First-principles data

formula & space group & case & experiment & method & result \\
\hline
AlGaNAs & Pmm2 & - & - & PET-MAD-S 1.6 (machine-learned potential) & Debye temperature from elastic constants 461.2 K \\
CoAl (cobalt aluminide) & Pmm2 & started as Pm & CoAl (B2, Pm-3m): density = 6.14 g/cm³ (from lattice parameters) & DFT (PBE) & theoretical density 5.827 g cm⁻³; ⟨d$_{NN}$⟩ 2.430 Å; length of lattice vector a 3.063 Å; unit cell dimension b 4.044 Å; c-axis lattice parameter 7.905 Å; minimum nearest-neighbour distance for Co 2.387 Å \\
YIn2Al2N5 & Cm & - & - & RPBE & electron effective mass m* 0.23 mₑ \\
AgAlSSe & R3m & +3% biaxial strain in the (0001) plane & - & PET-OMAD-S+D3(BJ) (machine-learned potential) & mean atomic volume 23 A^3/atom \\